Calculated properties

Crystal & Symmetry & Theory & Highest zone-centre vibrational wavenumber from HSE06, excluding the LO shift [cm⁻¹] & IR intensity of the strongest mode (HSE06) [km/mol per formula unit] & Total IR intensity per unit volume (HSE06) [km/mol per Å³] & Relative contribution of the most intense peak to the total infrared intensity at the HSE06 level [%] & Wavenumber of the most intense infrared band calculated with HSE06 [cm⁻¹] \\
\hline
PtCeBa₂O₆ & Fm-3m & HSE06 & 761 & 8449 & 77.36 & 74 & 544 \\